Simulation summary

When aqueous [WO(C6H4O2)(OH)2(H2O)] (distorted octahedral, singlet, ligand bound by 2 phenolic O; ligand, in any protonation state: catecholate) is calculated with ωB97M-V/SMD//B3LYP-D4 with no outer waters, the W partial atomic charge (IAO) is 2.12 e, the intrinsic atomic orbital charge on the catecholate ligand is -0.96 e, the average OH ligand charge (IAO) is -0.34 e, the oxo oxygen partial charge from intrinsic atomic orbital analysis is -0.62 e, the net charge on the water ligand from IAO population analysis is 0.13 e and the IAO partial charge of the most positively charged hydrogen atom is 0.436 e. When [WOF6]2− in water (pentagonal dipyramidal, spin singlet) is calculated with ωB97M-V/SMD//B3LYP-D4 with no outer waters, the W partial atomic charge (IAO) is 2.35 e, the mean partial charge per fluorine ligand in the intrinsic atomic orbital basis is -0.61 e and the oxo oxygen partial charge from intrinsic atomic orbital analysis is -0.68 e.